Simulation summary

Crystal & Symmetry & Case & Theory & Remark & Result \\
\hline
NdRh2As2 & P4/nmm & - & r2SCAN meta-GGA & 4f moments left out & net magnetic moment 0.00 μB per atom \\
LaPdBi intermetallic & P4/nmm, no. 129 & (111) surface plane & r2SCAN meta-GGA & - & surface energy 0.52 J/m² \\